compound & system & functional & remark & molecular adsorption energy (negative if bound) [eV] \\
\hline
methylated a-SiO$_2$ representing SiOCH, with surface densities of 2.8 nm⁻² for Si-CH$_3$ and 1.4 nm⁻² for OH & (ethylcyclopentadienyl)(pyrrolyl)ruthenium adsorbed on a full inhibitor layer of (dimethylamino)trimethylsilane (bound by SiMe3(NMe2) + H* → SiC3H9* + C2H7N; 0.7 per nm²), simulation cell cross-section 1.45 nm² & r2SCAN+rVV10 & not checked against measurements; one patch of a glass that a learned potential made; the slab may have a lower form & -0.68 \\